formula, symmetry, case, method, remark, result
FeGa, P6/mmm, -, HSE06, without LO-TO splitting, top zone-centre optical mode 314 cm-1
ZnThN2, Pmmn, -, PBEsol, -, effective mass of electrons 0.24 m₀
ScZrN, P-6m2, -, HSEsol, -, atomic volume 15.5 A^3/atom
Zn2SiGeN4, Pc, -, vdW-DF3-opt1, -, effective mass of electrons 0.26 m₀
inverse Heusler Fe2CoGe, -, -, PET-OMat-S (machine-learned potential), -, bulk elastic modulus 199 GPa
Sn3Si7, I-4m2, "biaxial ε∥ = -1%, (001) plane", r2SCAN, -, (001) out-of-plane strain 0.815 %
LaAuSO2, P2_1, "biaxial ε∥ = -3.6%, (001) plane", HSE06, without LO-TO splitting, top zone-centre optical mode 626 cm-1
Ti3Sn, Pm-3m, -, BEEF-vdW, -, atomic volume 18.1 A^3/atom
NaAlSiSe4, I-4, -, r2SCAN, -, atomic volume 26.3 A^3/atom
CsNa2Bi, Pmmn, pressurized to 3 GPa, HSE06, doubtful: the result may have an error that comes from the set-up or the analysis, lowest zone-center optical phonon frequency (negative if imaginary) 39.43 cm-1
In4BNP4, R3m, with the lattice vectors of Ga4BNP4, r2SCAN, without LO-TO splitting, top zone-centre optical mode 851 cm-1
La2SrSnO6, R-3, -, LDA, -, elastic Debye temperature θD 372.0 K